Calculated properties

MgBe₂ZnS₄ in P4̄2m; DFT-LDA; lowest optical phonon at the zone centre (negative if imaginary): 114.5 cm⁻¹
BaSrAlGe in Amm2; GGA-PBEsol; lowest optical phonon at the zone centre (negative if imaginary): 78.59 cm⁻¹
CuAu-I ordered InGaAs₂, +3% uniaxial strain parallel to [001]; PET-OMat-S+D3(BJ) (machine-learned potential); lowest optical phonon at the zone centre (negative if imaginary): 50.36 cm⁻¹; mean lattice thermal conductivity at 300 K: 16.50 W/(m K); lattice thermal conductivity across the c axis at 300 K: 16.58 W/(m K); lattice thermal conductivity along the c axis at 300 K: 16.32 W/(m K); mean lattice thermal conductivity at 300 K with a single isotope of each element: 16.57 W/(m K) [measured: unstrained In0.5Ga0.5As (alloy, F-43m): thermal conductivity = 0.05 W/(cm K) (polycrystal, lattice part, minimum of the alloy series)]
SiGe₄C in P3m1, +2.25% strain along the [11̄00] axis, no transverse cell relaxation; GGA-PBEsol; lowest optical phonon at the zone centre (negative if imaginary): 63.38 cm⁻¹
LaNiCuGa in R3m; HSE03; lowest optical phonon at the zone centre (negative if imaginary): 84.53 cm⁻¹
CaMg2P2O8 in P-3; GGA-PBEsol; lowest optical phonon at the zone centre (negative if imaginary): 80.16 cm⁻¹; mean electronic relative permittivity: 2.539; long-wavelength refractive index (mean over directions): 1.593; birefringence (extraordinary less ordinary index): 0.002
Hf₂SnS₃Se₃ in P3m1; rVV10; lowest optical phonon at the zone centre (negative if imaginary): 18.73 cm⁻¹
RuCo₂Ag in P3m1, under 9 GPa pressure; GGA-PBEsol; lowest optical phonon at the zone centre (negative if imaginary): 75.59 cm⁻¹
AuCu₂In in I4̄m2; r²SCAN; lowest optical phonon at the zone centre (negative if imaginary): 82.55 cm⁻¹
Ca₃InO in Pm3̄m; SevenNet-0 (machine-learned potential); lowest optical phonon at the zone centre (negative if imaginary): 92.17 cm⁻¹
Au₃NbTe₄ in P4̄3m; r²SCAN; lowest optical phonon at the zone centre (negative if imaginary): 36.10 cm⁻¹; mean lattice thermal conductivity at 300 K: 2.580 W/(m K); mean lattice thermal conductivity at 300 K with a single isotope of each element: 2.587 W/(m K)
Mg₂SnS₃O in Cm, [001], [010] shear strain component = +5.4%; PET-OMAD-S (machine-learned potential); lowest optical phonon at the zone centre (negative if imaginary): 73.97 cm⁻¹